Relaxed structures from a DFT study of interstitial C near the interface of amorphous Al2O3 on amorphous InGaZn4O7

They can include metastable forms and reference structures, such as a clean host or a free molecule. Learned potentials proposed many of the starting structures, and made any amorphous part.

A periodic cell (Al52CGa11In11O155Zn44, charge +3, net moment 1 μB), relaxed in r2SCAN:
274
Lattice="11 0 0 0 11 0 0 0 25.5228" pbc="T T T"
O 2.145 0.323 0.007
Al 3.584 1.349 0.006
Zn 0.513 1.333 0.093
O 5.616 3.991 0.141
O 8.444 7.667 0.205
Al 10.68 4.606 0.3
Zn 5.093 8.554 0.301
Ga 6.617 0.522 0.445
Zn 2.237 6.997 0.411
In 7.351 5.687 0.481
O 6.97 9.746 0.497
O 3.277 8.904 0.735
Zn 8.618 2.326 1.337
O 3.087 5.606 1.422
O 6.043 7.153 1.469
O 3.96 1.914 1.649
O 10.416 1.583 1.8
O 7.791 4.06 2.01
In 7.722 8.566 2.015
O 6.855 1.35 2.08
O 10.945 4.526 2.054
In 5.715 3.155 2.229
O 1.254 7.608 2.157
Zn 4.505 6.439 2.455
Zn 1.445 5.653 2.587
Zn 2.644 9.014 2.574
O 9.555 9.492 2.805
Zn 10.847 0.045 2.867
O 8.47 6.659 3.004
Ga 3.05 1.173 3.09
Zn 0.257 2.9 3.052
O 1.864 10.727 3.134
Zn 10.921 8.219 3.309
O 4.872 4.722 3.427
C 9.552 6.695 3.607
O 6.953 9.623 3.614
O 3.901 7.916 3.666
O 2.034 2.586 3.751
Zn 6.535 0.801 3.987
In 8.448 4.09 4.022
O 4.553 1.25 4.16
O 6.846 2.806 4.371
O 9.976 5.847 4.413
O 1.944 5.494 4.518
Zn 5.433 8.805 4.522
Ga 8.683 9.927 4.556
O 10.303 0.05 4.805
O 10.201 3.199 4.814
In 3.3 3.847 4.776
Zn 5.732 5.618 4.952
O 0.868 8.343 4.985
Zn 2.604 7.362 5.083
O 8.95 8.286 5.423
Zn 0.996 10.287 5.395
O 7.78 0.256 5.501
O 7.63 5.206 5.625
O 6.104 7.335 5.706
In 0.411 4.664 5.761
Zn 4.256 0.478 5.87
Zn 9.451 1.429 6.046
O 5.114 9.784 6.128
O 4.692 4.44 6.153
Ga 7.819 6.996 6.244
O 2.433 0.174 6.29
In 6.496 3.184 6.419
O 1.918 3.531 6.679
In 10.614 7.972 6.745
O 3.192 7.765 6.878
Zn 6.658 10.748 7.012
O 5.467 1.415 7.134
Zn 1.582 1.609 7.14
O 8.248 2.394 7.281
O 0.425 6.094 7.303
Zn 5.186 8.261 7.419
O 0.636 9.567 7.457
O 10.748 1.495 7.62
Zn 2.646 9.558 7.595
O 8.813 7.188 7.806
Zn 4.661 5.076 8.028
Zn 2.269 6.731 8.2
O 6.173 3.946 8.401
O 6.668 9.496 8.464
Zn 9.744 2.881 8.607
Ga 1.989 3.802 8.576
O 5.566 6.717 8.563
Zn 4.273 1.167 8.669
Zn 0.027 10.896 8.73
O 2.586 2.095 8.93
Zn 7.046 2.267 8.92
O 3.84 10.27 8.939
Zn 10.17 5.743 8.975
O 3.069 5.154 9.118
Zn 7.14 5.494 9.194
O 0.373 4.027 9.379
O 8.765 4.48 9.362
In 8.268 8.574 9.471
O 2.187 7.833 9.722
O 9.523 10.196 9.728
O 5.727 1.321 10.026
O 8.616 2.044 10.149
O 10.353 7.175 10.247
Zn 5.65 10.211 10.158
O 1.161 10.987 10.312
Zn 5.433 7.244 10.425
O 7.453 6.993 10.539
In 2.815 9.598 10.746
Ga 8.568 0.375 10.893
Ga 1.015 7.291 11.02
In 2.157 1.692 11.056
Ga 8.446 3.67 11.181
O 7.288 10.13 11.239
O 6.611 3.939 11.317
Zn 3.427 5.098 11.321
O 4.717 8.811 11.266
Ga 5.418 2.5 11.413
Zn 0.413 4.405 11.375
O 3.708 3.189 11.463
Zn 10.79 10.026 11.504
O 3.532 0.305 11.8
Zn 8.97 6.906 11.823
O 9.624 4.944 11.859
O 1.675 5.804 11.99
O 4.911 6.122 11.979
O 1.193 8.805 12.048
O 0.69 2.669 12.141
O 9.717 0.405 12.301
O 9.426 8.636 12.638
Zn 6.466 5.318 12.79
O 8.439 2.654 12.887
Zn 4.742 7.826 13.03
O 5.667 1.611 13.104
Zn 7.779 9.559 13.056
Ga 10.176 2.007 13.186
Al 4.152 0.531 13.412
O 8.008 6.223 13.621
Zn 0.016 8.569 13.722
Zn 9.669 5.264 13.834
O 2.995 7.537 13.859
Al 1.989 6.086 14.039
Ga 7.101 2.427 14.124
Zn 4.309 3.286 14.081
O 6.358 8.317 14.094
O 3.211 1.683 14.237
Zn 1.578 2.691 14.163
O 2.702 4.437 14.187
O 0.202 6.65 14.208
O 6.172 4.075 14.32
O 4.238 9.976 14.313
O 0.264 1.222 14.386
O 10.493 3.678 14.395
O 7.209 10.65 14.569
O 1.244 9.616 14.836
Al 2.865 8.921 14.932
Al 7.581 7.312 14.982
Al 5.797 9.765 15.238
Al 0.373 10.992 15.554
O 7.806 1.894 15.743
O 9.082 7.803 15.818
Al 8.136 0.186 15.948
O 9.711 10.409 15.917
O 4.335 5.701 15.97
O 1.801 6.015 15.966
Al 0.153 6.711 16.047
O 4.576 3.254 16.137
Al 10.736 3.753 16.117
Al 2.944 4.449 16.132
Al 5.884 4.779 16.055
O 1.481 3.259 16.243
O 6.829 6.367 16.233
O 5.326 0.161 16.517
O 10.08 5.398 16.557
O 3.205 8.41 16.572
O 6.424 8.91 16.669
O 7.378 4.141 16.971
Al 9.733 8.967 16.953
O 0.873 0.536 17.069
Al 4.823 1.784 17.079
O 0.331 8.192 17.058
O 9.837 2.832 17.245
Al 3.514 6.51 17.377
Al 1.591 2.001 17.524
Al 7.941 2.514 17.523
Al 8.518 5.373 17.514
O 7.74 0.054 17.699
Al 6.426 7.472 17.784
Al 1.926 8.653 17.802
O 3.267 1.542 17.899
O 3.061 4.743 17.906
Al 6.089 10.258 17.939
O 6.146 2.326 18.183
O 5.027 6.559 18.399
O 7.783 6.615 18.561
O 2.427 7.205 18.605
O 9.458 9.438 18.646
O 2.22 10.04 18.805
O 1.074 2.951 18.919
O 5.971 8.836 19.039
O 8.749 1.919 19.119
Al 10.171 3.077 19.095
O 9.166 4.586 19.068
Al 8.936 0.155 19.219
Al 3.32 0.353 19.205
O 5.076 0.135 19.276
Al 2.489 4.195 19.451
Al 5.733 3.102 19.692
O 6.444 4.694 20.041
O 1.123 5.312 20.048
Al 5.178 5.931 20.038
Al 9.997 8.505 20.029
O 3.927 3.112 20.064
Al 8.181 5.628 20.124
O 0.721 8.422 20.115
O 10.667 0.264 20.23
Al 2.008 6.977 20.303
Al 1.181 10.158 20.364
O 9.352 6.991 20.457
Al 5.013 8.662 20.52
O 7.744 10.794 20.536
O 3.557 5.588 20.613
O 2.442 0.451 20.746
Al 6.088 0.343 20.785
O 10.5 3.044 20.949
O 3.293 8.357 20.955
O 5.886 2.056 21.121
O 5.838 7.176 21.134
Al 0.552 4.377 21.392
Al 10.735 1.432 21.639
O 9.532 9.19 21.634
O 5.29 10 21.626
Al 4.225 2.615 21.789
O 2.164 3.768 22.021
O 8.37 5.543 22.002
O 1.813 6.669 22.121
Al 9.032 7.282 22.169
Al 8.372 10.467 22.202
O 0.962 10.075 22.301
Al 2.343 0.322 22.53
O 9.241 1.089 22.514
Al 3.269 5.341 22.462
Al 2.962 8.081 22.722
O 3.942 1.154 22.756
O 4.676 4.061 22.77
O 1.058 1.606 22.927
O 10.792 4.848 22.947
O 6.833 0.303 23.014
Al 5.945 7.225 22.984
O 7.624 7.922 22.965
O 4.191 6.829 23.12
O 7.562 3.367 23.348
Al 8.977 4.562 23.289
O 10.421 7.515 23.318
Al 10.606 9.365 23.267
Al 5.048 10.594 23.34
Al 7.901 1.648 23.509
O 3.242 9.86 23.465
Al 0.853 6.355 23.642
Al 1.637 3.266 23.738
Al 6.032 4.192 23.875
O 8.943 9.91 23.887
O 5.74 8.848 24.042
O 2.267 5.098 24.071
O 6.483 5.867 24.075
O 1.959 7.863 24.241
Al 7.636 8.879 24.487
O 3.018 2.762 24.745
O 0.353 3.169 25.046
O 0.286 9.569 25.005
Al 2.12 9.582 24.975
O 5.022 0.433 25.053
O 9.055 4.767 25.083
O 8.008 1.491 25.244
O 0.339 6.195 25.431
Zn 3.581 4.425 25.504
Zn 10.365 7.894 25.494

A periodic cell (Al52CGa11In11O155Zn44, charge +4), relaxed in r2SCAN:
274
Lattice="11 0 0 0 11 0 0 0 25.5228" pbc="T T T"
O 2.171 0.333 0.02
Al 3.614 1.358 0.011
Zn 10.414 7.901 0.018
Zn 0.543 1.349 0.108
O 5.619 3.992 0.138
O 8.485 7.657 0.214
Al 10.706 4.603 0.31
Zn 5.14 8.573 0.325
Zn 2.289 7.012 0.407
Ga 6.645 0.497 0.457
In 7.379 5.684 0.496
O 6.995 9.719 0.528
O 3.323 8.931 0.729
Zn 8.626 2.335 1.321
O 3.1 5.609 1.427
O 6.059 7.145 1.471
O 3.969 1.942 1.653
O 10.429 1.599 1.787
O 7.789 4.051 1.995
O 6.871 1.353 2.073
O 10.973 4.519 2.063
O 1.294 7.665 2.108
In 7.761 8.512 2.054
In 5.735 3.166 2.229
Zn 4.519 6.446 2.454
Zn 1.428 5.707 2.561
Zn 2.665 9.027 2.562
Zn 10.797 0.031 2.817
O 9.562 9.502 2.812
Ga 3.07 1.179 3.084
Zn 0.247 2.894 3.08
O 8.431 6.609 3.08
O 1.865 10.737 3.152
Zn 10.899 8.101 3.293
O 4.868 4.731 3.442
C 9.583 6.688 3.609
O 6.974 9.623 3.627
O 3.921 7.929 3.676
O 2.045 2.572 3.776
Zn 6.561 0.787 3.959
In 8.421 4.154 4.022
O 4.579 1.123 4.133
O 6.837 2.812 4.357
O 1.925 5.54 4.505
O 9.862 5.785 4.487
Zn 5.454 8.822 4.518
Ga 8.714 9.935 4.554
O 10.329 0.062 4.803
O 10.167 3.168 4.823
In 3.264 3.903 4.758
Zn 5.703 5.639 4.973
O 0.906 8.389 4.971
Zn 2.623 7.389 5.085
Zn 1.113 10.338 5.163
O 7.797 0.274 5.502
O 8.922 8.351 5.527
In 0.359 4.715 5.712
O 7.553 5.17 5.707
O 6.11 7.352 5.726
Zn 4.247 0.485 5.875
Zn 9.452 1.459 6.011
O 5.104 9.784 6.148
O 4.655 4.435 6.164
Ga 7.834 6.974 6.238
O 2.415 0.169 6.294
In 6.487 3.203 6.396
O 1.846 3.547 6.657
In 10.642 8.019 6.7
O 3.221 7.762 6.905
Zn 6.663 10.749 6.986
O 5.462 1.424 7.143
Zn 1.521 1.619 7.073
O 8.224 2.394 7.294
O 0.431 6.129 7.299
Zn 5.189 8.244 7.398
O 10.713 1.48 7.63
O 0.684 9.471 7.621
Zn 2.645 9.572 7.578
O 8.806 7.136 7.83
Zn 4.622 5.06 8.026
Zn 2.224 6.756 8.211
O 6.161 3.959 8.41
Ga 1.937 3.803 8.54
O 6.631 9.48 8.456
Zn 9.719 2.887 8.598
O 5.56 6.7 8.569
Zn 4.236 1.188 8.652
Zn 0.008 10.884 8.721
O 2.541 2.096 8.913
Zn 7.014 2.252 8.896
Zn 10.146 5.768 8.931
O 3.82 10.286 8.961
O 3.034 5.137 9.113
Zn 7.128 5.511 9.157
O 0.328 4.031 9.368
O 8.734 4.498 9.37
In 8.263 8.555 9.419
O 9.492 10.185 9.732
O 2.278 7.751 9.815
O 5.696 1.328 10.02
O 8.588 2.048 10.143
Zn 5.626 10.216 10.133
O 10.36 7.149 10.274
O 1.127 10.975 10.332
Zn 5.404 7.25 10.422
O 7.44 6.994 10.524
In 2.792 9.592 10.752
Ga 8.543 0.379 10.878
In 2.137 1.694 11.031
Ga 1.019 7.265 11.044
Ga 8.416 3.666 11.176
O 7.244 10.157 11.237
O 6.585 3.932 11.335
Zn 3.411 5.1 11.269
O 4.719 8.826 11.27
Ga 5.392 2.498 11.413
Zn 0.384 4.395 11.355
O 3.684 3.187 11.475
Zn 10.758 10.005 11.49
O 3.488 0.301 11.823
Zn 8.961 6.895 11.804
O 9.6 4.927 11.864
O 1.661 5.773 12.018
O 4.891 6.126 11.97
O 0.675 2.663 12.14
O 1.162 8.799 12.056
O 9.694 0.391 12.293
O 9.403 8.642 12.63
Zn 6.447 5.317 12.787
O 8.427 2.639 12.886
Zn 4.736 7.832 13.027
Zn 7.745 9.572 13.039
O 5.628 1.62 13.12
Ga 10.164 1.995 13.172
Al 4.12 0.524 13.427
O 8.001 6.228 13.608
Zn 10.997 8.568 13.727
Zn 9.654 5.248 13.831
O 2.987 7.523 13.856
Al 1.971 6.068 14.004
Ga 7.092 2.414 14.124
Zn 1.564 2.69 14.147
Zn 4.308 3.272 14.084
O 6.356 8.335 14.08
O 2.7 4.421 14.19
O 0.183 6.649 14.196
O 3.193 1.676 14.28
O 6.167 4.072 14.326
O 4.226 9.969 14.329
O 0.259 1.206 14.374
O 10.498 3.667 14.394
O 7.203 10.672 14.561
O 1.242 9.604 14.847
Al 2.861 8.901 14.94
Al 7.569 7.32 14.971
Al 5.798 9.779 15.243
Al 0.366 10.979 15.549
O 7.814 1.901 15.743
O 9.078 7.784 15.812
Al 8.134 0.189 15.947
O 1.78 5.996 15.942
O 9.707 10.395 15.911
O 4.319 5.69 15.977
Al 0.14 6.711 16.033
O 4.569 3.26 16.145
Al 10.744 3.747 16.118
Al 2.913 4.454 16.116
Al 5.888 4.777 16.057
O 1.48 3.246 16.243
O 6.748 6.395 16.191
O 5.332 0.162 16.523
O 10.094 5.387 16.559
O 3.192 8.377 16.58
O 6.46 8.926 16.663
O 7.401 4.166 16.965
Al 9.716 8.953 16.957
O 0.847 0.558 17.071
Al 4.828 1.783 17.084
O 0.32 8.183 17.054
O 9.842 2.839 17.257
Al 3.522 6.53 17.379
Al 1.605 2.012 17.542
Al 7.946 2.513 17.522
Al 8.578 5.34 17.556
O 7.748 0.075 17.699
Al 6.43 7.47 17.768
Al 1.905 8.636 17.818
O 3.272 1.531 17.899
O 3.037 4.753 17.899
Al 6.106 10.266 17.951
O 6.154 2.349 18.168
O 5.037 6.537 18.39
O 7.802 6.61 18.521
O 2.432 7.194 18.613
O 9.456 9.444 18.642
O 2.211 10.059 18.768
O 1.089 2.962 18.927
O 5.95 8.824 19.019
O 8.749 1.929 19.123
Al 10.183 3.072 19.121
O 9.189 4.588 19.099
Al 8.944 0.164 19.229
Al 3.345 0.345 19.21
O 5.104 0.147 19.287
Al 2.509 4.208 19.489
Al 5.759 3.107 19.694
O 6.466 4.704 20.033
Al 5.192 5.933 20.045
Al 9.996 8.518 20.031
O 3.952 3.12 20.052
O 1.127 5.32 20.054
Al 8.183 5.633 20.142
O 0.726 8.431 20.083
O 10.675 0.276 20.22
Al 2.009 6.981 20.315
O 9.33 7.012 20.449
Al 1.179 10.167 20.366
Al 5.024 8.66 20.524
O 7.755 10.783 20.534
O 3.566 5.587 20.603
O 2.457 0.437 20.736
Al 6.111 0.349 20.831
O 3.297 8.36 20.943
O 10.518 3.04 20.957
O 5.91 2.072 21.118
O 5.859 7.177 21.129
Al 0.561 4.381 21.403
O 9.554 9.196 21.637
O 5.294 9.991 21.628
Al 10.751 1.429 21.652
Al 4.249 2.626 21.791
O 2.184 3.773 22.005
O 8.397 5.544 22.006
O 1.827 6.677 22.123
Al 9.052 7.284 22.179
Al 8.389 10.462 22.209
O 0.971 10.081 22.29
Al 2.364 0.323 22.526
O 9.252 1.087 22.511
Al 3.288 5.348 22.469
O 3.966 1.154 22.735
Al 2.975 8.091 22.725
O 4.7 4.076 22.758
O 1.085 1.609 22.918
O 6.838 0.315 22.973
O 10.808 4.852 22.952
Al 5.967 7.233 22.995
O 7.645 7.925 22.97
O 4.211 6.841 23.104
Al 8.993 4.563 23.303
O 10.443 7.519 23.317
Al 10.624 9.367 23.281
O 7.575 3.371 23.351
Al 5.064 10.585 23.35
Al 7.91 1.651 23.506
O 3.254 9.869 23.461
Al 1.665 3.268 23.736
Al 0.87 6.359 23.654
Al 6.045 4.2 23.885
O 8.954 9.913 23.892
O 5.764 8.857 24.047
O 2.291 5.099 24.063
O 6.505 5.874 24.083
O 1.982 7.869 24.244
Al 7.669 8.865 24.51
O 3.055 2.761 24.726
O 0.387 3.175 25.042
O 0.311 9.577 25.006
Al 2.147 9.593 24.986
O 5.049 0.434 25.052
O 9.079 4.755 25.093
O 8.02 1.472 25.235
O 0.366 6.192 25.437
Zn 3.591 4.42 25.519

A periodic cell (Al52CGa11In11O155Zn44, charge +4), relaxed in r2SCAN:
274
Lattice="11 0 0 0 11 0 0 0 25.5228" pbc="T T T"
Al 3.569 1.302 0.033
O 2.194 0.203 0.063
O 5.453 3.436 0.064
Zn 3.546 4.168 0.134
Zn 0.6 1.236 0.157
Zn 4.982 9.235 0.228
Al 10.624 4.473 0.32
Ga 6.547 0.654 0.448
O 8.605 7.902 0.397
Zn 10.786 7.905 0.534
O 6.896 9.815 0.586
O 3.267 8.725 0.695
O 3.065 5.65 1.27
Zn 8.844 1.658 1.463
O 4.039 1.812 1.656
O 7.24 5.057 1.681
O 6.141 7.024 1.754
O 10.614 1.392 1.911
O 6.976 1.458 2.065
O 10.78 4.443 2.091
C 7.037 6.209 2.218
O 0.862 7.694 2.202
In 7.844 8.772 2.169
In 5.742 3.245 2.258
Zn 1.296 5.768 2.359
Zn 2.454 8.877 2.53
Zn 4.211 6.437 2.588
O 9.652 9.409 3.001
Zn 0.084 10.825 2.997
Ga 3.146 1.183 3.15
O 7.83 6.621 3.132
O 2.046 10.69 3.127
Zn 0.269 2.865 3.178
O 4.861 4.797 3.423
O 3.883 8.01 3.636
O 2.106 2.606 3.708
O 6.969 9.841 3.655
Zn 10.637 7.769 3.762
Zn 6.63 0.987 4.022
O 7.136 3.185 4.082
In 8.75 4.606 4.13
O 4.688 1.522 4.181
O 2.05 5.607 4.33
Zn 5.437 8.921 4.504
O 10.089 6.142 4.675
Ga 8.774 10.099 4.668
O 10.4 0.168 4.849
In 3.3 3.913 4.784
O 10.282 3.3 4.853
Zn 5.744 5.732 5.009
Zn 2.638 7.434 5.122
O 0.929 8.405 5.082
O 7.843 0.49 5.48
Zn 1.016 10.313 5.537
O 6.189 7.478 5.641
O 8.995 8.535 5.602
In 0.471 4.952 5.687
O 7.612 5.304 5.769
Zn 4.331 0.639 5.869
Zn 9.581 1.66 5.998
O 4.747 4.481 6.128
O 5.166 9.932 6.094
O 2.502 0.308 6.244
Ga 7.919 7.113 6.214
In 6.645 3.335 6.333
O 1.919 3.688 6.62
O 3.308 7.865 6.878
In 10.678 8.02 6.863
Zn 6.729 10.882 6.993
O 5.573 1.566 7.097
Zn 1.626 1.742 7.087
O 8.326 2.514 7.252
O 0.589 6.2 7.425
Zn 5.295 8.359 7.38
O 0.748 9.638 7.512
O 10.817 1.579 7.623
Zn 2.768 9.672 7.564
O 8.856 7.215 7.842
Zn 4.744 5.127 8.028
Zn 2.393 6.841 8.224
O 6.278 4.051 8.352
O 6.728 9.592 8.409
Ga 2.024 3.914 8.527
O 5.635 6.8 8.521
Zn 4.341 1.287 8.629
Zn 9.806 2.952 8.613
Zn 0.079 10.992 8.729
O 2.648 2.203 8.873
Zn 7.089 2.371 8.883
O 3.907 10.386 8.934
Zn 10.273 5.776 9.014
O 3.153 5.209 9.115
Zn 7.27 5.623 9.069
O 0.446 4.06 9.415
O 8.832 4.538 9.372
In 8.294 8.651 9.462
O 9.581 10.248 9.715
O 2.309 7.857 9.794
O 5.779 1.385 9.994
O 8.649 2.089 10.128
Zn 5.686 10.277 10.125
O 1.216 0.048 10.305
O 10.436 7.214 10.275
Zn 5.484 7.291 10.398
O 7.503 7.053 10.514
In 2.867 9.665 10.736
Ga 8.607 0.422 10.874
In 2.204 1.761 11.003
Ga 1.09 7.329 11.05
Ga 8.465 3.711 11.164
O 4.772 8.866 11.249
O 7.327 10.167 11.207
O 6.635 3.947 11.333
Zn 3.471 5.134 11.258
Ga 5.453 2.51 11.415
Zn 0.451 4.424 11.405
O 3.748 3.224 11.497
Zn 10.838 10.067 11.482
O 3.565 0.367 11.794
Zn 9.012 6.926 11.794
O 9.654 4.966 11.858
O 4.94 6.159 11.939
O 1.721 5.82 12.014
O 1.23 8.861 12.061
O 0.739 2.679 12.16
O 9.751 0.429 12.286
O 9.428 8.647 12.637
Zn 6.468 5.332 12.77
O 8.457 2.665 12.886
Zn 4.726 7.844 12.989
Zn 7.771 9.549 13.027
O 5.683 1.613 13.112
Ga 10.196 2.023 13.177
Al 4.162 0.535 13.418
O 8.004 6.216 13.618
Zn 0.019 8.572 13.698
Zn 9.665 5.275 13.82
O 3.003 7.525 13.866
Zn 4.317 3.278 14.044
Al 1.995 6.076 14.008
Ga 7.116 2.441 14.114
Zn 1.601 2.67 14.14
O 6.331 8.277 14.1
O 2.723 4.433 14.199
O 0.206 6.652 14.207
O 3.233 1.669 14.285
O 6.172 4.08 14.319
O 4.22 9.962 14.298
O 0.249 1.235 14.415
O 10.505 3.695 14.372
O 7.196 10.587 14.576
Al 2.854 8.907 14.931
O 1.23 9.595 14.851
Al 7.559 7.284 14.975
Al 5.768 9.716 15.221
Al 0.351 10.972 15.544
O 7.769 1.855 15.751
O 9.024 7.808 15.831
Al 8.108 0.149 15.942
O 9.696 10.401 15.943
O 4.361 5.708 16.006
O 1.806 5.997 15.965
Al 0.159 6.679 16.035
O 4.575 3.245 16.147
Al 10.725 3.746 16.089
Al 2.95 4.446 16.106
Al 5.873 4.74 16.051
O 1.471 3.253 16.236
O 6.89 6.314 16.28
O 5.301 0.135 16.501
O 10.053 5.387 16.548
O 3.184 8.393 16.583
O 6.279 8.833 16.686
O 7.339 4.095 16.985
Al 9.714 8.941 16.951
O 0.865 0.478 17.072
Al 4.801 1.753 17.066
O 0.301 8.148 17.061
O 9.83 2.803 17.205
Al 3.511 6.495 17.398
Al 1.565 1.96 17.463
Al 7.924 2.491 17.507
Al 8.451 5.383 17.459
O 7.69 10.947 17.689
Al 6.406 7.432 17.821
Al 1.891 8.607 17.783
O 3.232 1.518 17.9
O 3.056 4.727 17.888
Al 6.02 10.188 17.911
O 6.117 2.275 18.215
O 5.001 6.553 18.486
O 7.758 6.575 18.611
O 2.398 7.175 18.62
O 9.425 9.354 18.667
O 2.129 9.975 18.826
O 1.042 2.878 18.893
Al 10.142 3.025 19.036
O 9.122 4.513 19.027
O 8.762 1.835 19.064
O 5.997 8.803 19.102
O 4.979 0.058 19.221
Al 8.88 0.07 19.179
Al 3.224 0.297 19.182
Al 2.424 4.084 19.342
Al 5.662 3.093 19.692
O 1.166 5.22 20.038
Al 9.923 8.383 20.043
O 3.852 3.127 20.052
O 6.414 4.664 20.089
Al 8.169 5.529 20.111
Al 5.18 5.929 20.127
O 0.653 8.327 20.18
O 10.606 0.148 20.292
Al 2.001 6.901 20.314
Al 1.12 10.057 20.384
O 9.362 6.836 20.508
Al 4.99 8.64 20.549
O 7.688 10.821 20.52
Al 6.016 0.336 20.664
O 3.579 5.637 20.732
O 2.382 0.37 20.769
O 10.469 2.997 20.925
O 3.26 8.331 20.974
O 5.759 2.009 21.103
O 5.816 7.186 21.302
Al 0.592 4.281 21.365
Al 10.693 1.378 21.614
O 9.291 9.027 21.627
O 5.258 10.025 21.591
Al 4.09 2.608 21.788
O 8.336 5.424 22.046
O 2.178 3.664 22.061
O 1.756 6.594 22.151
Al 8.987 7.178 22.211
Al 8.352 10.481 22.151
O 0.924 9.922 22.363
O 9.197 1.091 22.499
Al 3.214 5.287 22.498
Al 2.28 0.256 22.55
Al 2.786 8.107 22.686
O 3.875 1.126 22.79
O 4.614 4.016 22.797
O 0.99 1.528 22.914
O 10.842 4.665 22.941
O 6.801 0.268 23.072
Al 9.041 4.28 23.126
Al 5.84 7.19 23.132
O 7.488 3.265 23.323
O 4.05 6.89 23.317
O 10.379 7.423 23.303
Al 5.014 10.631 23.255
O 7.691 7.528 23.43
Al 10.569 9.23 23.388
Al 7.878 1.579 23.539
O 3.219 9.807 23.485
Al 1.523 3.206 23.747
Al 0.763 6.304 23.715
O 8.911 9.898 23.838
Al 5.94 4.007 23.957
O 5.806 8.876 24.017
O 2.24 5.065 24.114
O 6.135 5.735 24.233
O 1.822 7.839 24.243
Al 7.647 8.97 24.583
O 2.852 2.647 24.788
O 9.073 4.517 24.931
Al 2.071 9.5 25.009
O 4.968 0.293 25.084
O 0.29 3.035 25.088
O 0.244 9.563 25.088
In 7.883 6.111 25.195
Zn 3.123 6.769 25.213
O 8.069 1.396 25.263
O 0.189 6.077 25.453
